The (101) surface of ZrMnSi2 [Immm] was studied in r2SCAN, where its surface formation energy equals 1.96 J/m2. Within r2SCAN, the (010) surface of Y11Ni4In9 [Cmmm] is found to have a surface formation energy of 1.23 J/m2. the AlCo4Mn3 (103) surface [I4/mmm, no. 139] was studied in r2SCAN, where its surface formation energy equals 2.63 J/m2. Within r2SCAN, the CuMg7O32Sc16 (110) surface [P-43m, no. 215] is found to have a surface formation energy of 1.70 J/m2. Within r2SCAN, the (001) surface of Sr5YO6 [C2/m] is found to have a surface formation energy of 0.55 J/m2. Within r2SCAN, the CGd2O5 (110) surface [Cmcm, no. 63] is found to have a surface formation energy of 0.65 J/m2. the AlGeMo (0001) surface [P3212, no. 153] was studied in r2SCAN, where its surface formation energy equals 2.04 J/m2. the Cd11HgMg4Te16 (110) surface [I-42m, no. 121] was studied in r2SCAN, where its surface formation energy equals 0.28 J/m2. Within r²SCAN+rVV10, the Ba3NiO4 (11-20) surface [R-3c, no. 167] is found to have a surface formation energy of 0.93 J/m2. the B6Ta2Ti3 (010) surface [Cmmm, no. 65] was studied in r2SCAN, where its surface formation energy equals 3.23 J/m2. Within r²SCAN+rVV10, the Cl4InNa (51-1) surface [C2/m, no. 12] is found to have a surface formation energy of 0.21 J/m2. the Bi2Cl3I6Rb3 (10-12) surface [P-3m1, no. 164] was studied in r²SCAN+rVV10, where its surface formation energy equals 0.16 J/m2. Within r2SCAN, the Cs3IO5 (110) surface [Cmcm, no. 63] is found to have a surface formation energy of 0.28 J/m2. the RuTi3 (011) surface [Immm, no. 71] was studied in LDA, where its surface formation energy equals 2.46 J/m2. Within LDA, the (001) surface of Bi3TeS6 [P21/m] is found to have a surface formation energy of 0.27 J/m2. the CeIn6Zr (112) surface [P4/mmm, no. 123] was studied in r²SCAN+rVV10, where its surface formation energy equals 0.90 J/m2. The (001) surface of CaFePH [P4/nmm] was studied in r2SCAN, where its surface formation energy equals 1.21 J/m2. The (321) surface of Zr4PdGa [I422] was studied in r2SCAN, where its surface formation energy equals 1.83 J/m2. Within r2SCAN, the (103) surface of LaPd2Ge2 [I4/mmm] is found to have a surface formation energy of 0.99 J/m2. Within r²SCAN+rVV10, the (102) surface of BaLa2ZnO5 [I4/mcm] is found to have a surface formation energy of 1.19 J/m2. Within r2SCAN, the (10-10) surface of La3Ga5ZrO14 [P321] is found to have a surface formation energy of 1.56 J/m2. Within r2SCAN, the ErFe9Nb2 (10-11) surface [R-3m, no. 166] is found to have a surface formation energy of 2.39 J/m2. the RhSiTa (013) surface [Pnma, no. 62] was studied in r2SCAN, where its surface formation energy equals 2.71 J/m2. The (0001) surface of Ru5Ir [P-62m] was studied in r2SCAN, where its surface formation energy equals 2.84 J/m2. the Cu2Ga2Se3Te (11-1) surface [C2, no. 5] was studied in r2SCAN, where its surface formation energy equals 0.39 J/m2. Within r²SCAN+rVV10, the AsNb3Te3 (10-10) surface [P63/m, no. 176] is found to have a surface formation energy of 0.94 J/m2. the Ge2Pt (001) surface [Pnnm, no. 58] was studied in RPBE, where its surface formation energy equals 0.75 J/m2. Within r2SCAN, the (011) surface of NaYMgWO6 [Pc] is found to have a surface formation energy of 1.38 J/m2. Within r2SCAN, the (210) surface of CuAu-ordered Ga2AsP [P-4m2] is found to have a surface formation energy of 0.99 J/m2. the S4SeZn5 (100) surface [I-4, no. 82] was studied in r²SCAN+rVV10, where its surface formation energy equals 0.85 J/m2. Within r2SCAN, the AsCu8S12Sn3 (12-1) surface [P1, no. 1] is found to have a surface formation energy of 0.34 J/m2. Within r2SCAN, the Al8BiCd8Sb7Te8 (321) surface [P1, no. 1] is found to have a surface formation energy of 0.41 J/m2.